Computed values

According to PET-OMat-S (machine-learned potential), zinc-blende CdSe in F-43m (-1.5% biaxial strain in the (111) plane) has a strain energy per atom of 3.314 meV atom⁻¹ and an average in-plane stress (tensile positive) of -1.212 GPa. According to GGA-PBEsol, NiCo3Si4 in R3 (-4.5% strain along [1-100], no Poisson relaxation) has a DOS near EF (about ±0.2 eV) of 0.384 states/eV per atom and a stress along the uniaxial loading direction (positive for tension) of -21.25 GPa.